Calculated properties

Task: estimate the DFT-PBE result for CdGeFe4O8 in F-43m (remark: doubtful).
Answer: electronic density of states near the Fermi level (within about 0.4 eV) 0.398 states/eV per atom and spin polarisation near the Fermi level -93.05 %

Task: estimate the DFT-PBEsol result for B_{C} (site 1 of 2) in Pb4C3Ge in P-4m2, no. 115 (x_B = 16.7%) (remark: doubtful: the average over energy may be far from the value at the Fermi level itself, and can even change the other way).
Answer: electronic density of states near the Fermi level (within about 0.4 eV) 0.170 states/eV per atom